Simulation summary

| compound | space group | system | functional | computed energy band gap [eV] |
|---|---|---|---|---|
| BeZn3TeS3 | R3m, #160 | - | r2SCAN | 1.98 |
| Ba5Se4Te | I4/m, #87 | lattice parameters set to Sr5Se4Te values | HSE06 | 2.26 |
| NaCrHfTe4 | Cm, #8 | AFM, alternating (010) planes | r2SCAN | 0.35 |
| RuNi5Cu2 | P-6m2, #187 | - | r2SCAN | 0.00 |
| FePdNi | Amm2, #38 | - | r2SCAN | 0.00 |
| PdGeS2Se | C2/m, #12 | (010) biaxial strain, ε = +0.75% | HSE06 | 2.09 |
| Mg2PbZnTe4 | Pm, #6 | +1% strain applied along the [100] axis | r2SCAN | 0.94 |
| Zr4Ta4TeSe3 | I4mm, #107 | - | HSE06+D3(BJ) | 0.00 |
| ScAuIn5 | P4/mmm | -3% uniaxial strain along [001] | LDA | 0.00 |
| TiPtNi2Ge2 | P4mm, #99 | - | HSE06 | 0.00 |
| Li2InGaSe4 | I-42m, #121 | - | DD-RSH-CAM | 2.00 |
| Ag2CdSnSSe3 | Aem2, #39 | - | HSE06 | 0.26 |